First-principles data

HfCp(NMe2)3 adsorbed on bare C54-TiSi2(001), coverage 0.64 per nm², intact; rev-vdW-DF2 (remark: partly dissociated, with a bond stretched by over 18%; the thin slab distorts; the surface is metastable, as it has a lower form; at best metastable, as a reacted form is lower in r2SCAN+rVV10); shortest bond from adsorbate Hf to surface Si: 2.71 Å